First-principles data

r2SCAN+D3(BJ) predicts that a Sb-for-Ti substitution (SbTi) in ordered Hf₀.₅Ti₀.₅SSe in P2/m (1 in 4) has a DOS within ~0.4 eV of EF of 0.203 states/eV per atom.

r2SCAN meta-GGA gives a neutral Mo-on-Sb antisite in HfMoSb in I4/mmm (30-atom cell) a DOS within ~0.4 eV of EF of 0.392 states/eV per atom.